Computed values

| crystal | space group | case | method | result |
|---|---|---|---|---|
| Al₃CoNi₂ | P4/mmm | - | PBEsol | density ρ 6.151 g/cc; average nearest-neighbor distance ⟨d_NN⟩ 2.464 Å; unit-cell edge length a 2.822 Å; cell length c 8.723 Å; mean bond length between the Al site and its 12 nearest neighbours 2.586 Å |
| ordered Cs₀.₅Rb₀.₅VN₂ | F4̄3m | +1% uniaxial deformation along [110] | AM05 | volume 17.9 Å³/atom |